[HSE06] tetragonal SrAl2S4 (I-4, tetragonal): calculated band gap = 5.0 eV
[r2SCAN] fluorite-type CoSi2 (Fm-3m, cubic): net moment = 0.0 μB/atom